First-principles data

r2SCAN meta-GGA predicts that Mg6CuGa (space group I4/mmm) has a nearest neighbours (Mg–Cu) of 2.79 Å, a nearest neighbours (Mg–Ga) of 2.79 Å and a nearest neighbours (Mg–Mg) of 3.15 Å.
r2SCAN meta-GGA gives Th4Cm3O14 (space group C2/m) a nearest neighbours (Cm–O) of 2.36 Å and a nearest neighbours (Th–O) of 2.39 Å.
r2SCAN+rVV10 gives LiSnI3 (space group Cmc21) a nearest neighbours (Li–I) of 2.74 Å and a nearest neighbours (Sn–I) of 2.99 Å.
r2SCAN meta-GGA gives SrLa3Zn4 (space group P4/mmm) a nearest neighbours (La–Zn) of 3.24 Å and a nearest neighbours (Sr–Zn) of 3.31 Å.
r2SCAN meta-GGA predicts that Sc2GaAlC (space group P4/mmm) has a nearest neighbours (Al–C) of 1.96 Å, a nearest neighbours (Sc–C) of 2.26 Å and a nearest neighbours (Sc–Ga) of 2.99 Å.
r2SCAN+rVV10 gives C12H11IO (space group P-1) a nearest neighbours (C–H) of 1.08 Å, a nearest neighbours (C–C) of 1.33 Å, a nearest neighbours (C–O) of 1.43 Å and a nearest neighbours (C–I) of 2.09 Å.
r2SCAN+rVV10 predicts that Cs3Rb2BaI6 (space group C2/m) has a nearest neighbours (Ba–I) of 3.50 Å, a nearest neighbours (Rb–I) of 3.61 Å and a nearest neighbours (Cs–I) of 3.77 Å.
r2SCAN meta-GGA gives Ba3MgAg3 (space group C2/m) a nearest neighbours (Mg–Ag) of 2.86 Å, a nearest neighbours (Ag–Ag) of 2.92 Å and a nearest neighbours (Ba–Ag) of 3.43 Å.
r2SCAN+rVV10 predicts that bixbyite-type ytterbium sesquisulfide has a nearest neighbours (Yb–S) of 2.67 Å.
r2SCAN+U predicts that NaNpO2(AsO4) (space group P-1) has a nearest neighbours (As–O) of 1.68 Å, a nearest neighbours (Np–O) of 1.77 Å and a nearest neighbours (Na–O) of 2.29 Å.
r2SCAN+rVV10 gives Cs3TlIn2Br6 (space group C2/m) a nearest neighbours (In–Br) of 3.33 Å, a nearest neighbours (Tl–Br) of 3.34 Å and a nearest neighbours (Cs–Br) of 3.56 Å.
r2SCAN meta-GGA predicts that HfSiAs (space group P4/nmm) has a nearest neighbours (Si–Si) of 2.54 Å and a nearest neighbours (Hf–As) of 2.72 Å.